Computed values

1. Cr2NiB2 (space group Immm): PBEsol enthalpy of formation -0.44 eV atom⁻¹
2. CdZnTe2 (space group P-4m2), Hg substituting for Zn, 1 in 8: PBEsol substitution energy E_sub 0.51 eV